DFT results

NiSi, thin (100)-oriented layer, about 10 Å thick, with Ge for the outermost Si by PBEsol => electronic DOS in a window of about ±0.2 eV centered on the Fermi energy 0.422 states/eV per atom
Sr2CN2Cl2(100) surface in #12, 14.3 Å film by HSE06@PBE => conduction band minimum below the vacuum level 0.98 eV
ordered Sr0.5Ca0.5Te(110) surface in #123, 9.7 Å film by PBEsol+D3(BJ) => E_surf 0.63 J/m2
ordered In0.8Ga0.2Sb in #160, substitutional Te impurity at the Sb site (Te_Sb) (site 1 of 5), 20% Te by PBE (remark: doubtful) => electronic DOS in a window of about ±0.4 eV centered on the Fermi energy 0.272 states/eV per atom